Simulation summary

Formula & System & Theory & Remark & Result \\
\hline
chlorine substituting for oxygen in amorphous InGaZnO4 with a low density of 5.53 g/cm³ & charge +1, as a chloride ion, with Cl bonded to Ga at 2.30 Å, In at 2.70 Å & DFT (r2SCAN) & a learned potential made the glass & highest harmonic wavenumber of the defect's atoms, with the host held 247 cm-1; Bader charge of that Cl -0.65 e \\
fluorine incorporated in place of oxygen in an amorphous In-Zn-O network (In-to-Zn ratio of 1 to 1) & fluoride-type F with bonds of 2.07 Å to Zn and of 2.17 and 2.26 Å to In, defect in the +1 state & DFT (r2SCAN) & a learned potential made the glass & highest harmonic wavenumber of the defect's atoms, with the host held 404 cm-1; Bader charge of that F -0.81 e \\
O interstitial in amorphous Ga2O3 & charge -2, as an oxide ion, with O bonded to Ga at 1.79 Å, Ga at 1.86 Å & DFT (r2SCAN) & a learned potential made the glass & highest harmonic wavenumber of the defect's atoms, with the host held 653 cm-1; Bader charge of that O -1.30 e \\
Cl on O's site in amorphous In-Ga oxide (In:Ga = 1:5) & charge +1, as a chloride ion, with Cl bonded to Ga at 2.31 Å, Ga at 2.56 Å, Ga at 2.67 Å & DFT (r2SCAN) & a learned potential made the glass; a lower form of another sort isn't counted & highest harmonic wavenumber of the defect's atoms, with the host held 319 cm-1; Bader charge of that Cl -0.68 e \\
fluorine incorporated in place of oxygen in an amorphous oxide of In, Ga and Zn in the atomic ratio 4:1:1 & charge -1, as a fluoride ion, with two electrons trapped near it, with F bonded to Ga at 2.16 Å, In at 2.17 Å, In at 2.33 Å & DFT (r2SCAN) & a learned potential made the glass; in a larger cell the conduction band may take its electrons & highest harmonic wavenumber of the defect's atoms, with the host held 349 cm-1; Bader charge of that F -0.82 e \\
nitrogen incorporated in place of oxygen in an amorphous oxide of In, Ga and Zn in the atomic ratio 3:2:1 & charge -1, as a nitride ion, with N bonded to Ga at 1.85 Å, In at 2.05 Å, In at 2.08 Å & DFT (r2SCAN) & a learned potential made the glass & highest harmonic wavenumber of the defect's atoms, with the host held 762 cm-1; Bader charge of that N -1.59 e \\
O_i defect in amorphous In-Ga-Zn oxide, cation ratio In:Ga:Zn = 1:4:1 & charge -2, as an oxide ion, with O bonded to Ga at 1.87 Å, Ga at 1.87 Å, Ga at 2.06 Å & DFT (r2SCAN) & a learned potential made the glass & highest harmonic wavenumber of the defect's atoms, with the host held 630 cm-1; Bader charge of that O -1.34 e \\
fluorine incorporated in place of oxygen in an amorphous oxide of In, Ga and Zn in the atomic ratio 2:3:1 & charge +1, as a fluoride ion, with F bonded to Ga at 2.11 Å, Ga at 2.23 Å, In at 2.26 Å, In at 2.56 Å & DFT (r2SCAN) & a learned potential made the glass & highest harmonic wavenumber of the defect's atoms, with the host held 327 cm-1; Bader charge of that F -0.81 e \\